Simulation summary

Compound & Symmetry & System & Functional & Remark & Result & measured \\
\hline
Cs$_4$Ag$_2$PBi & No. 38 & neutral Cs$_{\mathrm{i}}$, 32-atom cell, from the pure elements & r2SCAN & doubtful & defect formation energy 1.90 eV & - \\
MgGe$_2$I$_6$ & No. 12 & isolated sheet, 1 layer & MS0 & - & electron affinity (EA) 3.32 eV & - \\
ordered Cd$_{0.25}$Zn$_{0.75}$Te & No. 1 & neutral Zn$_{\mathrm{Cd}}$, 32-atom cell, from the pure elements & r2SCAN & - & defect formation energy -0.05 eV & - \\
Ni$_6$InSn & No. 123 & neutral V$_{\mathrm{In}}$, 32-atom cell & PBEsol & doubtful & total spin moment per cell 5.3 Bohr magnetons & - \\
GaAl$_2$As$_3$ & No. 31 & (100) surface plane, 8.0 Å film & r2SCAN+SOC & - & ionization potential (IP) 5.51 eV & - \\
Ca4H2F2BrCl3 & Fmm2 & - & rVV10 & - & formation energy per atom -2.51 eV/atom & - \\
ordered Cs$_{0.5}$K$_{0.25}$Rb$_{0.25}$InO & No. 1 & - & MACE-MPA-0 (machine-learned potential) & - & formation energy per atom -1.12 eV/atom & - \\
Sn$_5$Ge$_7$ & No. 143 & Al$_{\mathrm{Sn}}$ (next to 1 Ge and 3 Sn), 1 in 15 & PBEsol & - & energy of substitution 0.17 eV & - \\
Nb$_3$Rh & No. 225 & (110) surface plane, 9.0 Å film & HISS+SOC & doubtful: it includes the strain energy of another functional's geometry & surface formation energy 2.63 J m-2 & - \\
Au4InSnSb2 & I4/mmm & Pd substituting for Au (next to 2 In, 2 Sb and 2 Sn), 1 in 16 & r2SCAN-L & doubtful & electronic density of states near the Fermi level (within about 0.4 eV) 0.479 states/eV per atom & - \\
Pd$_4$Au$_4$Ag & - & (100)-oriented slab, about 8 Å thick (on the ordered crystal's own axes), with Li for the outermost Au & r2SCAN & doubtful & electronic density of states near the Fermi level (within about 0.2 eV) 0.568 states/eV per atom & - \\
V$_4$ZnGeC$_2$ & No. 187 & (11$\bar{2}$0) surface plane, 7.3 Å film & r2SCAN+rVV10 & - & work function 4.04 eV & - \\
BaZrO$_3$ & No. 140 & Sn$_{\mathrm{Zr}}$, 1 in 8 & HSE06 & doubtful & computed largest gap near E$_F$ 4.864 eV; computed highest occupied to lowest unoccupied eigenvalue gap 4.864 eV & undoped BaZrO3 (cubic perovskite, Pm-3m): band gap = 5.3 eV \\
Y$_4$AuCu$_2$Zn & No. 166 & (10$\bar{1}$0) surface plane, 4.3 Å film & r2SCAN & - & work function 3.07 eV & - \\
MgMn$_6$Sn$_6$ & No. 191 & Si$_{\mathrm{Sn}}$ (site 1 of 3), 16.7% Si & HSE06 & doubtful & total spin moment per cell 19.41 Bohr magnetons & - \\
UIr$_3$B$_2$ & No. 191 & Rh$_{\mathrm{Ir}}$, 1 in 18 & PBEsol & - & electronic density of states near the Fermi level (within about 0.4 eV) 1.101 states/eV per atom; degree of spin polarisation around E$_F$ 64.32 %; total spin moment per cell 12.06 Bohr magnetons; maximum site-projected spin moment 1.869 Bohr magnetons & - \\
Nb10Ga3Sn3 & P1 & - & r2SCAN+SOC & - & electronic density of states near the Fermi level (within about 0.4 eV) 0.588 states/eV per atom & - \\
Y$_6$Se$_2$S$_3$ & No. 2 & neutral V$_{\mathrm{Y}}$ (next to 3 S and 3 Se), 33-atom cell, from the pure elements & r2SCAN+D3(BJ) & - & defect formation energy 1.63 eV & - \\
AgCuZn$_2$ & No. 119 & (100) surface plane, 5.6 Å film & LDA & - & work function 4.65 eV & - \\
Hf$_6$CN$_5$ & No. 65 & - & PBEsol & - & K$_0$ 279 GPa & - \\
alpha-NiMoO$_4$ & - & Sb$_{\mathrm{Ni}}$ (site 2 of 2), 1 in 4 & r2SCAN & - & total spin moment per cell 5 Bohr magnetons; maximum site-projected spin moment 1.682 Bohr magnetons & - \\
Mg$_2$HfO$_4$ & No. 12 & (100) surface plane, 15.8 Å film & HSE06 & - & ionization potential (IP) 7.34 eV & - \\
MgMo4Ir5 & P4/mmm & (110) surface, 7.8 Å film & HSE03 & doubtful & electronic density of states near the Fermi level (within about 0.2 eV) 0.717 states/eV per atom & - \\
HfTiGe4 & Amm2 & - & PBEsol & - & mean atomic volume 16.6 Å^3/atom & - \\
Nb$_8$Mn$_5$Fe$_3$ & No. 221 & - & PBEsol+SOC & - & computed energy band gap 0.00 eV & - \\
YTaGe & I4/mmm & neutral Ge-on-Ta antisite, 30-atom cell & HSE06 & - & electronic density of states near the Fermi level (within about 0.4 eV) 0.610 states/eV per atom & - \\
InGa3N2As2 & Cm & (010) surface, 3.6 Å film & HSE06 & - & computed min. direct gap 2.671 eV & - \\
Y$_5$Au$_4$Al & No. 123 & (110) surface plane, 5.0 Å film & HSE06 & - & computed energy band gap 0.00 eV & - \\
Nb$_2$W$_3$Mo$_2$ & No. 166 & neutral Mo$_{\mathrm{Nb}}$, 28-atom cell, from the pure elements & r2SCAN & - & defect formation energy 0.24 eV & - \\
PdSn2 & Fm-3m & neutral Sn-on-Pd antisite, 24-atom cell & r2SCAN & doubtful & electronic density of states near the Fermi level (within about 0.4 eV) 0.454 states/eV per atom & - \\
Cs$_2$SnCl$_3$Br & No. 107 & Ga$_{\mathrm{Sn}}$, 1 in 5 & r2SCAN & - & unit-cell parameter a 5.456 Å; lattice constant c 17.80 Å; mean dopant-site bond length (CN = 6) 2.646 Å; per-atom volume change ΔV/V$_0$ -3.371 % & - \\
PtOF$_2$ & No. 29 & - & GAM & doubtful: it includes the strain energy of another functional's geometry & formation energy per atom -0.79 eV/atom & - \\